ZrCl4 on the clean rutile GeO2(110) surface, coverage 0.93 × 10¹⁴ cm⁻², molecular state / r2SCAN+rVV10 / d_min(Cl_ads-Ge_surf) 2.36 angstrom / d_min(Zr_ads-O_surf) 2.16 angstrom / largest change in Zr-Cl bond length on adsorption 0.322 angstrom